{"formula": "Ba3ZnTiWO9", "sg": "P6_3mc", "xc": "r2SCAN", "hole mass (in the ab plane) [m_e]": 2.8, "hole mass (along c) [m_e]": 3.2}